Simulation summary

r²SCAN run on amorphous indium gallium zinc oxide with an atomic ratio of In:Ga:Zn = 4:1:1, O atom (bonded to 3 In; 3.92 Å from the defect) at an O vacancy holding one H (charge +1; as H on metal; the missing O was bonded to 4 In; nearest metals In at 2.1 Å, In at 2.3 Å, In at 2.5 Å, In at 2.6 Å and Ga at 3.3 Å) (remark: not checked against measurements; a learned potential made the glass; without the cell's charged background, about 0.2 eV higher per unit of positive charge; with the core hole its sign may differ) finished: initial-state contribution to the O 1s binding energy shift from the average over O atoms in the defect-free film = -0.15 eV, initial-state O 1s core-level shift (CLS) from the same atom's binding energy in the pristine structure = 0.14 eV
r²SCAN run on amorphous oxide of In and Ga in the atomic ratio 1:2, O atom (bonded to 1 In and 2 Ga; to 2 In and 2 Ga without the defect; 3.41 Å from the defect) at interstitial H (charge -1; as a hydroxyl; nearest metals In at 2.5 Å, In at 2.5 Å, In at 2.5 Å, Ga at 2.9 Å and Ga at 3.1 Å) (remark: not checked against measurements; a learned potential made the glass; metals trap two of the electrons, and in HSE06 such forms are almost never as stable as charge +1; includes a lasting rearrangement of the glass; without the cell's charged background, about 0.2 eV higher per unit of positive charge; with the core hole its sign may differ) finished: initial-state contribution to the O 1s binding energy shift from the average over O atoms in the defect-free film = 0.27 eV, initial-state O 1s core-level shift (CLS) from the same atom's binding energy in the pristine structure = -0.11 eV
r²SCAN run on amorphous oxide of In and Ga in the atomic ratio 2:1, O atom (neighbours Ga at 1.95 Å (which has 5 O), In at 2.13 Å (6 O), In at 2.16 Å (6 O), In at 2.22 Å (6 O)), sample 7, generated by quenching, no defect introduced (remark: not checked against measurements; a learned potential made the glass) finished: initial-state contribution to the O 1s binding energy shift from the average over O atoms in the defect-free film = 0.19 eV
r²SCAN run on InGaZnO4 in the amorphous state, O atom (bonded to 2 In, 1 Ga and 1 Zn; 3.26 Å from the defect) at an O vacancy with one H 2.2 Å away (charge -1; as H on metal; the missing O was bonded to 1 In, 1 Ga and 1 Zn; the metals nearest to the vacant site are In at 1.6 Å, Ga at 1.7 Å, Zn at 2.5 Å, Zn at 2.7 Å and Ga at 3.7 Å) (remark: not checked against measurements; a learned potential made the glass; metals trap two of the electrons, and in HSE06 such forms are almost never as stable as charge +1; without the cell's charged background, about 0.2 eV higher per unit of positive charge; with the core hole its sign may differ) finished: initial-state contribution to the O 1s binding energy shift from the average over O atoms in the defect-free film = 0.12 eV, initial-state O 1s core-level shift (CLS) from the same atom's binding energy in the pristine structure = -0.13 eV
r²SCAN run on amorphous In-Ga oxide (In:Ga = 1:5), O atom (bonded to 3 Ga; 3.62 Å from the defect) at interstitial H (charge +1; as a hydroxyl; nearest metals Ga at 2.3 Å, In at 2.4 Å, Ga at 2.5 Å, In at 2.7 Å and Ga at 2.8 Å) (remark: not checked against measurements; a learned potential made the glass; without the cell's charged background, about 0.2 eV higher per unit of positive charge; with the core hole its sign may differ) finished: initial-state contribution to the O 1s binding energy shift from the average over O atoms in the defect-free film = 0.11 eV, initial-state O 1s core-level shift (CLS) from the same atom's binding energy in the pristine structure = 0.23 eV
r²SCAN run on amorphous oxide of Ga and Zn in the atomic ratio 1:2, O atom (bonded to 4 Zn; 2.94 Å from the defect) at an O vacancy (charge +2; the missing O was bonded to 1 Ga and 2 Zn; nearest metals Zn at 2.3 Å, Zn at 2.6 Å, Ga at 2.9 Å, Zn at 3.1 Å and Zn at 3.1 Å) (remark: not checked against measurements; a learned potential made the glass; without the cell's charged background, about 0.2 eV higher per unit of positive charge; with the core hole its sign may differ) finished: initial-state contribution to the O 1s binding energy shift from the average over O atoms in the defect-free film = 0.08 eV, initial-state O 1s core-level shift (CLS) from the same atom's binding energy in the pristine structure = 0.15 eV
r²SCAN run on amorphous In-Zn oxide (In:Zn = 1:1), O atom (bonded to 3 In and 1 Zn; 2.87 Å from the defect) at an O vacancy with one H 4.1 Å away (charge -1; as H on metal; the missing O was bonded to 2 In and 2 Zn; the metals nearest to the vacant site are Zn at 1.6 Å, In at 1.8 Å, In at 2.5 Å, In at 3.1 Å and Zn at 3.3 Å) (remark: not checked against measurements; a learned potential made the glass; metals trap two of the electrons, and in HSE06 such forms are almost never as stable as charge +1; without the cell's charged background, about 0.2 eV higher per unit of positive charge; with the core hole its sign may differ) finished: initial-state contribution to the O 1s binding energy shift from the average over O atoms in the defect-free film = -0.31 eV, initial-state O 1s core-level shift (CLS) from the same atom's binding energy in the pristine structure = 0.04 eV
r²SCAN run on amorphous indium gallium zinc oxide with an atomic ratio of In:Ga:Zn = 1:4:1, O atom (bonded to 2 Ga and 2 Zn; 3.01 Å from the defect) at an O vacancy (charge +2; the missing O was bonded to 1 In, 1 Ga and 1 Zn; nearest metals Ga at 2.0 Å, Zn at 2.3 Å, In at 2.8 Å, Ga at 3.1 Å and Zn at 3.1 Å) (remark: not checked against measurements; a learned potential made the glass; includes a lasting rearrangement of the glass; without the cell's charged background, about 0.2 eV higher per unit of positive charge; with the core hole its sign may differ) finished: initial-state contribution to the O 1s binding energy shift from the average over O atoms in the defect-free film = 0.51 eV, initial-state O 1s core-level shift (CLS) from the same atom's binding energy in the pristine structure = 0.16 eV
r²SCAN run on amorphous indium gallium zinc oxide with an atomic ratio of In:Ga:Zn = 2:1:3, O atom (bonded to 3 In and 1 Zn; 1.77 Å from the defect) at interstitial H (charge +1; as a hydroxyl; nearest metals Zn at 2.5 Å, Zn at 2.5 Å, Zn at 2.6 Å, In at 2.7 Å and In at 3.2 Å) (remark: not checked against measurements; a learned potential made the glass; includes a lasting rearrangement of the glass; without the cell's charged background, about 0.2 eV higher per unit of positive charge; with the core hole its sign may differ) finished: initial-state contribution to the O 1s binding energy shift from the average over O atoms in the defect-free film = -0.07 eV, initial-state O 1s core-level shift (CLS) from the same atom's binding energy in the pristine structure = 0.09 eV
r²SCAN run on amorphous indium gallium zinc oxide with an atomic ratio of In:Ga:Zn = 1:2:1, O atom (neighbours Ga at 1.93 Å (which has 4 O), Ga at 1.93 Å (4 O), Zn at 1.99 Å (4 O), Zn at 2.20 Å (4 O); 2.36 Å from the defect) at an O vacancy (charge +2; the missing O was bonded to 1 In, 2 Ga and 1 Zn; nearest metals In at 2.2 Å, Ga at 2.3 Å, Ga at 2.3 Å, Zn at 2.4 Å and Ga at 3.2 Å) (remark: not checked against measurements; a learned potential made the glass; includes a lasting rearrangement of the glass; without the cell's charged background, about 0.2 eV higher per unit of positive charge; with the core hole its sign may differ) finished: initial-state contribution to the O 1s binding energy shift from the average over O atoms in the defect-free film = 1.50 eV, initial-state O 1s core-level shift (CLS) from the same atom's binding energy in the pristine structure = 0.73 eV
r²SCAN run on amorphous oxide of Ga and Zn in the atomic ratio 1:1, O atom (bonded to 1 Ga and 3 Zn; 3.05 Å from the defect) at an O vacancy (charge 0; the missing O was bonded to 3 Ga; nearest metals Ga at 1.6 Å, Ga at 1.7 Å, Ga at 2.4 Å, Zn at 3.0 Å and Zn at 3.4 Å) (remark: not checked against measurements; a learned potential made the glass; with the core hole its sign may differ) finished: initial-state contribution to the O 1s binding energy shift from the average over O atoms in the defect-free film = 0.26 eV, initial-state O 1s core-level shift (CLS) from the same atom's binding energy in the pristine structure = -0.20 eV
r²SCAN run on Ga2O3 in the amorphous state, O atom (bonded to 3 Ga; 3.63 Å from the defect) at interstitial H (charge +1; as a hydroxyl; nearest metals Ga at 2.3 Å, Ga at 2.4 Å, Ga at 2.7 Å, Ga at 2.7 Å and Ga at 3.0 Å) (remark: not checked against measurements; a learned potential made the glass; without the cell's charged background, about 0.2 eV higher per unit of positive charge; with the core hole its sign may differ) finished: initial-state contribution to the O 1s binding energy shift from the average over O atoms in the defect-free film = 0.27 eV, initial-state O 1s core-level shift (CLS) from the same atom's binding energy in the pristine structure = 0.26 eV
r²SCAN run on amorphous In-Ga-Zn oxide (In:Ga:Zn = 3:1:1), O atom (neighbours In at 2.02 Å (which has 5 O), In at 2.07 Å (5 O), In at 2.31 Å (5 O); 2.58 Å from the defect) at interstitial H (charge -1; as H on metal; nearest metals Zn at 1.6 Å, In at 2.3 Å, In at 2.6 Å, Zn at 3.7 Å and Ga at 3.7 Å) (remark: not checked against measurements; a learned potential made the glass; usually not the lowest form at this charge; includes a lasting rearrangement of the glass; without the cell's charged background, about 0.2 eV higher per unit of positive charge; with the core hole its sign may differ) finished: initial-state contribution to the O 1s binding energy shift from the average over O atoms in the defect-free film = -0.30 eV, initial-state O 1s core-level shift (CLS) from the same atom's binding energy in the pristine structure = -0.63 eV
r²SCAN run on In2O3 in the amorphous state, O atom (bonded to 4 In; 2.50 Å from the defect) at interstitial H (charge -1; as H on metal; nearest metals In at 1.8 Å, In at 2.0 Å, In at 3.1 Å, In at 3.2 Å and In at 3.2 Å) (remark: not checked against measurements; a learned potential made the glass; usually not the lowest form at this charge; without the cell's charged background, about 0.2 eV higher per unit of positive charge; with the core hole its sign may differ) finished: initial-state contribution to the O 1s binding energy shift from the average over O atoms in the defect-free film = 0.24 eV, initial-state O 1s core-level shift (CLS) from the same atom's binding energy in the pristine structure = -0.18 eV
r²SCAN run on amorphous indium gallium zinc oxide with an atomic ratio of In:Ga:Zn = 2:3:1, O atom (bonded to 2 In and 2 Ga; to 2 In and 1 Ga without the defect; 3.32 Å from the defect) at an O vacancy with one H 3.4 Å away (charge -1; as H on metal; the missing O was bonded to 2 In, 1 Ga and 1 Zn; the metals nearest to the vacant site are In at 1.5 Å, In at 1.8 Å, In at 2.6 Å, In at 2.8 Å and Ga at 3.4 Å) (remark: not checked against measurements; a learned potential made the glass; metals trap two of the electrons, and in HSE06 such forms are almost never as stable as charge +1; without the cell's charged background, about 0.2 eV higher per unit of positive charge; with the core hole its sign may differ) finished: initial-state contribution to the O 1s binding energy shift from the average over O atoms in the defect-free film = 0.15 eV, initial-state O 1s core-level shift (CLS) from the same atom's binding energy in the pristine structure = 0.23 eV
r²SCAN run on amorphous Ga-Zn oxide (Ga:Zn = 2:1), O atom (bonded to 1 Ga and 2 Zn; 3.68 Å from the defect) at interstitial H (charge +1; as a hydroxyl; nearest metals Ga at 2.3 Å, Zn at 2.6 Å, Zn at 2.6 Å, Ga at 3.0 Å and Zn at 3.3 Å) (remark: not checked against measurements; a learned potential made the glass; without the cell's charged background, about 0.2 eV higher per unit of positive charge; with the core hole its sign may differ) finished: initial-state contribution to the O 1s binding energy shift from the average over O atoms in the defect-free film = -0.13 eV, initial-state O 1s core-level shift (CLS) from the same atom's binding energy in the pristine structure = -0.01 eV
r²SCAN run on amorphous oxide of Ga and Zn in the atomic ratio 5:1, O atom (neighbours Ga at 1.80 Å (which has 4 O), Ga at 1.86 Å (6 O), Ga at 2.33 Å (5 O); 3.69 Å from the defect) at an O vacancy (charge 0; the missing O was bonded to 3 Ga; nearest metals Ga at 1.3 Å, Ga at 1.4 Å, Ga at 3.0 Å, Ga at 3.2 Å and Ga at 3.5 Å) (remark: not checked against measurements; a learned potential made the glass; includes a lasting rearrangement of the glass; with the core hole its sign may differ) finished: initial-state contribution to the O 1s binding energy shift from the average over O atoms in the defect-free film = -1.07 eV, initial-state O 1s core-level shift (CLS) from the same atom's binding energy in the pristine structure = -1.09 eV
r²SCAN run on amorphous indium gallium zinc oxide with an atomic ratio of In:Ga:Zn = 5:1:3, O vacancy (charge +2) (remark: not checked against measurements; a learned potential made the glass; without the cell's charged background, about 0.2 eV higher per unit of positive charge; with the core hole its sign may differ; some sites aren't minima in HSE06; some sites include a lasting rearrangement of the glass) finished: mean of 27 per-site averages of the initial-state O 1s XPS binding energy shift for oxygen within 4 Å of the defect, with respect to the same atoms in its absence = 0.14 eV, lowest of 27 per-site averages of the initial-state O 1s XPS binding energy shift for oxygen within 4 Å of the defect, with respect to the same atoms in its absence = -0.12 eV, initial-state O 1s BE shift (avg. over O within 4 Å of the defect vs. same atoms without it, max. of 27 sites) = 0.36 eV
r²SCAN run on amorphous oxide of In and Zn in the atomic ratio 1:5, O atom (bonded to 4 Zn; 3.57 Å from the defect) at an O vacancy (charge +2; the missing O was bonded to 1 In and 2 Zn; nearest metals In at 2.1 Å, Zn at 2.3 Å, Zn at 2.4 Å, Zn at 3.1 Å and Zn at 3.1 Å) (remark: not checked against measurements; a learned potential made the glass; without the cell's charged background, about 0.2 eV higher per unit of positive charge; with the core hole its sign may differ) finished: initial-state contribution to the O 1s binding energy shift from the average over O atoms in the defect-free film = 0.25 eV, initial-state O 1s core-level shift (CLS) from the same atom's binding energy in the pristine structure = -0.01 eV
r²SCAN run on amorphous indium gallium zinc oxide with an atomic ratio of In:Ga:Zn = 2:1:2, O atom (bonded to 3 In and 1 Zn; to 2 In and 2 Zn without the defect; 1.90 Å from the defect) at an O vacancy (charge +2; the missing O was bonded to 2 In and 1 Zn; nearest metals In at 1.7 Å, In at 2.4 Å, Zn at 2.8 Å, Ga at 3.1 Å and Zn at 3.5 Å) (remark: not checked against measurements; a learned potential made the glass; without the cell's charged background, about 0.2 eV higher per unit of positive charge; with the core hole its sign may differ) finished: initial-state contribution to the O 1s binding energy shift from the average over O atoms in the defect-free film = 0.29 eV, initial-state O 1s core-level shift (CLS) from the same atom's binding energy in the pristine structure = -0.06 eV
r²SCAN run on amorphous indium gallium zinc oxide with an atomic ratio of In:Ga:Zn = 5:1:6, O atom (bonded to 3 In; 2.85 Å from the defect) at an O vacancy holding one H (charge +1; as H on metal; the missing O was bonded to 2 In and 2 Zn; nearest metals Zn at 1.7 Å, In at 2.0 Å, In at 2.6 Å, Zn at 2.8 Å and Zn at 3.0 Å) (remark: not checked against measurements; a learned potential made the glass; without the cell's charged background, about 0.2 eV higher per unit of positive charge; with the core hole its sign may differ) finished: initial-state contribution to the O 1s binding energy shift from the average over O atoms in the defect-free film = -0.23 eV, initial-state O 1s core-level shift (CLS) from the same atom's binding energy in the pristine structure = 0.04 eV
r²SCAN run on amorphous oxide of In and Zn in the atomic ratio 1:2, O atom (bonded to 3 In and 1 Zn; 3.90 Å from the defect) at interstitial H (charge +1; as a hydroxyl; nearest metals Zn at 2.4 Å, Zn at 2.4 Å, Zn at 2.5 Å, Zn at 2.6 Å and In at 2.8 Å) (remark: not checked against measurements; a learned potential made the glass; without the cell's charged background, about 0.2 eV higher per unit of positive charge; with the core hole its sign may differ) finished: initial-state contribution to the O 1s binding energy shift from the average over O atoms in the defect-free film = 0.31 eV, initial-state O 1s core-level shift (CLS) from the same atom's binding energy in the pristine structure = 0.00 eV
r²SCAN run on amorphous In-Ga-Zn oxide (In:Ga:Zn = 1:3:6), O atom (bonded to 2 In and 1 Zn; to 2 In and 2 Zn without the defect; 3.99 Å from the defect) at an O vacancy holding one H (charge -1; as H on metal; the missing O was bonded to 1 In, 1 Ga and 2 Zn; nearest metals Zn at 1.9 Å, Zn at 2.0 Å, Ga at 2.0 Å, In at 2.2 Å and Zn at 2.8 Å) (remark: not checked against measurements; a learned potential made the glass; it may ionize in a larger cell; metals trap two of the electrons, and in HSE06 such forms are almost never as stable as charge +1; without the cell's charged background, about 0.2 eV higher per unit of positive charge; with the core hole its sign may differ) finished: initial-state contribution to the O 1s binding energy shift from the average over O atoms in the defect-free film = -0.78 eV, initial-state O 1s core-level shift (CLS) from the same atom's binding energy in the pristine structure = -0.42 eV
r²SCAN run on amorphous oxide of In and Zn in the atomic ratio 1:3, O atom (bonded to 2 In and 2 Zn; 2.89 Å from the defect) at an O vacancy with one H 2.4 Å away (charge -1; as H on metal; the missing O was bonded to 1 In and 3 Zn; the metals nearest to the vacant site are In at 1.7 Å, Zn at 1.8 Å, Zn at 2.0 Å, Zn at 2.3 Å and In at 3.3 Å) (remark: not checked against measurements; a learned potential made the glass; it may ionize in a larger cell; metals trap two of the electrons, and in HSE06 such forms are almost never as stable as charge +1; without the cell's charged background, about 0.2 eV higher per unit of positive charge; with the core hole its sign may differ) finished: initial-state contribution to the O 1s binding energy shift from the average over O atoms in the defect-free film = 0.44 eV, initial-state O 1s core-level shift (CLS) from the same atom's binding energy in the pristine structure = -0.09 eV
r²SCAN run on amorphous oxide of In and Zn in the atomic ratio 5:1, O atom (neighbours Zn at 1.97 Å (which has 4 O), In at 2.07 Å (6 O), In at 2.14 Å (5 O); 2.97 Å from the defect) at interstitial H (charge -1; as H on metal; nearest metals In at 1.8 Å, In at 1.9 Å, In at 3.0 Å, In at 3.5 Å and Zn at 3.6 Å) (remark: not checked against measurements; a learned potential made the glass; usually not the lowest form at this charge; without the cell's charged background, about 0.2 eV higher per unit of positive charge; with the core hole its sign may differ) finished: initial-state contribution to the O 1s binding energy shift from the average over O atoms in the defect-free film = -0.12 eV, initial-state O 1s core-level shift (CLS) from the same atom's binding energy in the pristine structure = -0.38 eV
r²SCAN run on amorphous indium gallium zinc oxide with an atomic ratio of In:Ga:Zn = 3:2:1, O atom (bonded to 3 In and 1 Zn; 2.98 Å from the defect) at an O vacancy (charge +2; the missing O was bonded to 2 In, 1 Ga and 1 Zn; nearest metals In at 2.4 Å, In at 2.5 Å, Ga at 2.6 Å, Zn at 2.9 Å and Zn at 3.0 Å) (remark: not checked against measurements; a learned potential made the glass; without the cell's charged background, about 0.2 eV higher per unit of positive charge; with the core hole its sign may differ) finished: initial-state contribution to the O 1s binding energy shift from the average over O atoms in the defect-free film = -0.28 eV, initial-state O 1s core-level shift (CLS) from the same atom's binding energy in the pristine structure = 0.17 eV
r²SCAN run on amorphous oxide of In and Ga in the atomic ratio 1:1, O atom (bonded to 2 In and 1 Ga; 3.74 Å from the defect) at an O vacancy holding one H (charge -1; as H on metal; the missing O was bonded to 2 In and 1 Ga; nearest metals Ga at 1.5 Å, In at 1.8 Å, In at 2.3 Å, Ga at 3.0 Å and Ga at 3.3 Å) (remark: not checked against measurements; a learned potential made the glass; it may ionize in a larger cell; metals trap two of the electrons, and in HSE06 such forms are almost never as stable as charge +1; without the cell's charged background, about 0.2 eV higher per unit of positive charge; with the core hole its sign may differ) finished: initial-state contribution to the O 1s binding energy shift from the average over O atoms in the defect-free film = 0.11 eV, initial-state O 1s core-level shift (CLS) from the same atom's binding energy in the pristine structure = -0.15 eV
r²SCAN run on amorphous In-Ga oxide (In:Ga = 3:1), O atom (bonded to 4 In; 3.57 Å from the defect) at an O vacancy holding one H (charge +1; as H on metal; the missing O was bonded to 4 In; nearest metals In at 2.2 Å, In at 2.3 Å, In at 2.3 Å, In at 2.4 Å and In at 3.6 Å) (remark: not checked against measurements; a learned potential made the glass; without the cell's charged background, about 0.2 eV higher per unit of positive charge; with the core hole its sign may differ) finished: initial-state contribution to the O 1s binding energy shift from the average over O atoms in the defect-free film = 0.10 eV, initial-state O 1s core-level shift (CLS) from the same atom's binding energy in the pristine structure = -0.36 eV
r²SCAN run on amorphous indium gallium zinc oxide with an atomic ratio of In:Ga:Zn = 1:3:2, O atom (bonded to 1 In, 2 Ga and 1 Zn; 3.31 Å from the defect) at an O vacancy with one H 3.9 Å away (charge -1; as H on metal; the missing O was bonded to 2 Ga and 1 Zn; the metals nearest to the vacant site are Zn at 1.2 Å, Ga at 1.8 Å, Ga at 2.2 Å, Zn at 3.1 Å and Zn at 3.6 Å) (remark: not checked against measurements; a learned potential made the glass; metals trap two of the electrons, and in HSE06 such forms are almost never as stable as charge +1; includes a lasting rearrangement of the glass; without the cell's charged background, about 0.2 eV higher per unit of positive charge; with the core hole its sign may differ) finished: initial-state contribution to the O 1s binding energy shift from the average over O atoms in the defect-free film = 0.01 eV, initial-state O 1s core-level shift (CLS) from the same atom's binding energy in the pristine structure = -0.13 eV
r²SCAN run on amorphous indium gallium zinc oxide with an atomic ratio of In:Ga:Zn = 4:2:3, O atom (bonded to 1 In, 1 Ga and 1 Zn; 2.93 Å from the defect) at an O vacancy with one H 2.7 Å away (charge -1; as H on metal; the missing O was bonded to 1 In, 1 Ga and 1 Zn; the metals nearest to the vacant site are Zn at 1.8 Å, In at 1.8 Å, In at 2.8 Å, In at 2.9 Å and Ga at 3.1 Å) (remark: not checked against measurements; a learned potential made the glass; metals trap two of the electrons, and in HSE06 such forms are almost never as stable as charge +1; without the cell's charged background, about 0.2 eV higher per unit of positive charge; with the core hole its sign may differ) finished: initial-state contribution to the O 1s binding energy shift from the average over O atoms in the defect-free film = 0.04 eV, initial-state O 1s core-level shift (CLS) from the same atom's binding energy in the pristine structure = 0.17 eV
r²SCAN run on amorphous Ga-Zn oxide (Ga:Zn = 1:5), O atom (bonded to 4 Zn; 3.31 Å from the defect) at an O vacancy (charge +2; the missing O was bonded to 4 Zn; nearest metals Zn at 2.0 Å, Zn at 2.2 Å, Zn at 2.6 Å, Zn at 2.9 Å and Zn at 3.3 Å) (remark: not checked against measurements; a learned potential made the glass; without the cell's charged background, about 0.2 eV higher per unit of positive charge; with the core hole its sign may differ) finished: initial-state contribution to the O 1s binding energy shift from the average over O atoms in the defect-free film = 0.31 eV, initial-state O 1s core-level shift (CLS) from the same atom's binding energy in the pristine structure = 0.61 eV